Calculated properties

Compound; Symmetry; Method; Average volume per atom [Å^3/atom]
O12 P4 Sb1; P-1; r²SCAN; 13.7
Au1 Ti2 Zn6; Cmmm; r²SCAN; 15.3
Hf1 Ru3 Sc2; P-3m1; r²SCAN; 16.4
Ni1 O6 Os1 Sr2; R-3; r2SCAN+U; 12.2
Ag5 Mg1 Zn4; P4/mmm; r²SCAN; 16.0
Au8 Ga2 Mn1; C2/m; r²SCAN; 17.2
Co3OF5; Cm; r2SCAN+U; 11.3
Zr3RhO; Cmcm; r²SCAN; 16.8
Cs2CeThSe4; P2/m; r2SCAN+rVV10; 34.1
Ba2NF; P-3m1; r²SCAN; 22.2
Ag2 Au1 Cl8 Pb1; P2/m; r2SCAN+rVV10; 26.3
Al10 Fe2 Sr1; Cmcm; r²SCAN; 16.1
ScAgGe2; P4/mmm; r²SCAN; 17.8
K4 Np3 O12 Y1; Im-3m; r²SCAN; 15.5
Ga3 Nb1 O14 Ra3 Si2; P321; r²SCAN; 14.8
RbLaZnSe3; Cmcm; r2SCAN+rVV10; 30.4